Task: estimate the harmonic transition-state theory on rev-vdW-DF2 result for the reaction cyclo[CH(SiCl)CHCHCHCH]* → cyclo[CH(Si)CHCHCHCH]* + Cl* on Ni/Si-terminated NiSi(010) (axes b < a < c) (remark: this method missed its lab check on barriers).
Answer: log₁₀(k_−1/s⁻¹), reverse step, per site with θ = 1 for each reacting adsorbate, T = 300 °C 9.2

Q: What does DFT-r2SCAN give for brittle cleavage along a (111) sheet of Cd solutes occupying Rh lattice sites in Rh [Fm3̄m] (Cd coverage 4.0 atoms nm⁻² or 1 per 4 primitive 1×1 cells, no net cell charge, cleavage through a 2.19 Å interlayer gap) (remark: r2SCAN probably overstates the clean faces' magnetism)?
A: The ideal work of separation (rigid, fully separated) is 4.080 J m⁻².

Task: estimate the HISS result for a defect pair of a Zn-on-Ga antisite defect and a W substitutional on In in GaInO₄Zn [P2/m] (cation-ordered model, 6-fold O-coordinated In site, mean neighbour distance 2.19 Å, spin moment 1 μB at charge +1 and 2 μB at charge 0, higher-energy local minimum at charge +1) (remark: such barriers missed their lab check, and real ones can be far lower).
Answer: classical e⁻ capture barrier (CCD curve crossing, q_initial = +1) 0.03 eV, nonradiative electron capture barrier in the Marcus approximation, charge state +1 before capture 0.03 eV and Marcus barrier for hole capture in charge state 0 1.19 eV

Q: What does r2SCAN molecular dynamics give for the recoil ejection of MoO from the surface of monolayer of MoS2, then modified (S replaced by 2 O: 8.6 per nm²) (kick along the outward normal to the group MoO as a whole with ligands that it shared with its neighbours, which has 3 Mo-S, 3 Mo-O and 1 O-Mo bonds to the surface and whose Mo lies 3.35 Å below the highest atom, 1.40 nm² cell at 0 K, one trajectory after a recoil of 11.96 eV, the departing fragment being the kicked atoms with any ligands that hung on them, less any that have broken away)?
A: The departing fragment's kinetic energy normal to the surface at 13.24 fs is 9.60 eV, the departing fragment's kinetic energy normal to the surface at 24.29 fs is 7.87 eV, the departing fragment's kinetic energy normal to the surface at 39.13 fs is 6.79 eV, the departing fragment's kinetic energy normal to the surface at 55.26 fs is 5.18 eV, the departing fragment's kinetic energy normal to the surface at 71.91 fs is 3.63 eV and the departing fragment's kinetic energy normal to the surface at 95.89 fs is 2.25 eV.

Task: estimate the DFT-r2SCAN result for an In atom (bonded to 4 O; to 5 O without the defect; 2.37 Å from the defect) at an O vacancy (charge +2; the missing O was bonded to 2 In and 2 Zn; nearest metals Zn at 2.1 Å, In at 2.2 Å, In at 2.4 Å, Zn at 3.1 Å and In at 3.8 Å) in non-crystalline In–Ga–Zn oxide with [In]:[Ga]:[Zn] = 3:1:1 (remark: not checked against measurements; a learned potential made the glass; without the cell's charged background, about 0.2 eV higher per unit of positive charge; with the core hole its sign may differ).
Answer: In 1s XPS binding energy shift (initial-state approximation) referenced to the mean of all In sites in the defect-free film 0.54 eV and defect-induced initial-state shift in the In 1s binding energy of the same atom 0.37 eV

Q: What does r2SCAN+rVV10 give for the reaction O-AlMe(OiPr)* + NH3 → O-AlMe(NH2)* + iPrOH (co-reactant's ligand exchange; following O-H* + AlMe2(OiPr) → O-AlMe(OiPr)* + CH4; the grafted Al is bonded to one O and one OH of the surface) on low-cristobalite SiO₂(101) carrying 4.9 single (Q³) SiOH groups per 100 Å² (1.63 nm² surface cell) (remark: not checked against measurements)?
A: The overall reaction energy at the most favourable site found (isolated reactants → isolated products) is 0.82 eV and the energy of the adsorbed products relative to the separated reactants, prior to desorption is -0.25 eV.

Task: estimate the DFT-r2SCAN result for GaN [F4̄3m] (under [100] uniaxial tensile stress) (remark: past the first instability in r2SCAN).
Answer: d_min(Ga–N) at peak stress (neighbor pairs of the unstrained lattice) 2.2 Å and longest Ga-N distance at maximum stress among pairs that are neighbours in the undeformed lattice 2.20 Å

Q: What does RPBE at r2SCAN's lattice give for O on C's site next to O on C's site in C [Fd-3m] (charge -1, Cs but nearly C2h symmetry, atom: the defect's O with the shorter distance to its nearest C, with 2 C as neighbours)?
A: The Einstein frequency along the stiffest axis (all other atoms fixed) is 903 cm^-1.

Task: estimate the DFT-r2SCAN result for an O atom (bonded to 4 Zn; 3.46 Å from the defect) at interstitial H (charge -1; as H on metal; nearest metals Zn at 1.7 Å, Zn at 1.7 Å, Zn at 1.9 Å, Zn at 3.1 Å and Zn at 3.2 Å) in amorphous indium zinc oxide with an atomic In:Zn ratio of 1:5 (remark: not checked against measurements; a learned potential made the glass; usually not the lowest form at this charge; without the cell's charged background, about 0.2 eV higher per unit of positive charge; with the core hole its sign may differ).
Answer: O 1s XPS binding energy shift (initial-state approximation) referenced to the mean of all O sites in the defect-free film 0.00 eV and defect-induced initial-state shift in the O 1s binding energy of the same atom 0.36 eV

Q: What does DFT-r2SCAN give for a Sb substitutional on Ti in Si₂Ti [Fddd] (remark: not checked against measurements)?
A: The heat of solution of antimony (references: bulk Sb and bulk Ti) is 5.62 eV.

Q: What does rev-vdW-DF2//r2SCAN+rVV10 give for the reaction N-H* + Ti(OiPr)4 → N-Ti(OiPr)3* + iPrOH (first ligand exchange) on AlN(101̄0) passivated with one NH₂ group per top-layer Al and one H atom per top-layer N (0.93 nm² surface cell) (remark: r2SCAN+rVV10 missed its lab check on barriers)?
A: The overall Ea (max. rise from any state to a later state, incl. desorption) is 1.18 eV.

Task: estimate the r2SCAN+rVV10 result for the band of the bend of OH bonded to two Al (mixed with the Al-O stretch of OH bonded to two Al; the 3rd highest in wavenumber of 4 such; 2 modes per cell) at the reacting site after the step O-H* + Hf(MeCp)2Me(OMe) → O-Hf(MeCp)2(OMe)* + CH4 on hydroxyl-terminated α-Al₂O₃(0001) (15.3 μ-OH/nm²) (1.4 nm² supercell) (remark: such values missed their lab check in r2SCAN+rVV10; the product may have lower forms; less sure, as it couples to atoms that were held).
Answer: intensity-weighted centroid of the harmonic frequencies 681 cm^-1

Q: What does r2SCAN+rVV10 give for wurtzite AlN with Zn on 4.17% of the cation sites and Ge on 4.17% of the cation sites (stress-free, one quasi-random Al44Zn2Ge2N48 cell, uniform polarization reversal through the layered hexagonal structure) (remark: this method missed its lab check; real films switch at far lower fields)?
A: The Ec (intrinsic, max. path slope, forward) is 33.5 MV/cm and the intrinsic Ec from the steepest slope of the path (backward) is 33.8 MV/cm.

Task: estimate the DFT-r2SCAN result for ZnS [P63mc] (wurtzite structure, in tension along [10-10], other stresses relaxed).
Answer: d_min(Zn–S) at peak stress (neighbor pairs of the unstrained lattice) 2.33 Å and longest Zn-S distance at maximum stress among pairs that are neighbours in the undeformed lattice 2.57 Å

Q: What does r2SCAN+rVV10 give for OH on clean amorphous HfO₂ (non-dissociative adsorption, θ = 0.84 nm⁻²) (remark: one small patch, and a learned potential made the glass)?
A: The shortest O-Hf bond length between adsorbate and surface is 1.92 Å and the largest change in O–H bond distance upon adsorption is -0.012 Å.

Q: What does HSE06 on r2SCAN geometries give for an O atom (bonded to 2 In and 2 Ga; 3.37 Å from the defect) at an O vacancy with one H 2.2 Å away (charge -1; as H on metal; the missing O was bonded to 2 In and 2 Ga; the metals nearest to the vacant site are In at 1.5 Å, Zn at 1.7 Å, In at 2.3 Å, Ga at 2.8 Å and Ga at 3.7 Å) in non-crystalline In–Ga–Zn oxide with [In]:[Ga]:[Zn] = 4:2:3 (remark: such values missed their lab check; a learned potential made the glass; metals trap two of the electrons, and in HSE06 such forms are almost never as stable as charge +1)?
A: The ¹⁷O NMR quadrupolar coupling parameter C_Q is 2.80 MHz.